Calculated properties

Task: estimate the HSE06 result for CdCrPt2 (P4/mmm) (+1.2% uniaxial deformation along [110]).
Answer: net magnetic moment μ 0.00 μB/atom

Q: What does HSE06+D3 give for C6H14Cl4CoAs2 (P2_1/c)?
A: The net magnetic moment μ is 0.11 μB/atom.

Q: What does PBEsol give for CoSn (Pm-3m) (lattice fixed to that of CoAl) (remark: doubtful)?
A: The net magnetic moment μ is 0.00 μB/atom.

Q: What does HSE06 give for F3H6O3V (R3m)?
A: The net magnetic moment μ is 0.15 μB/atom.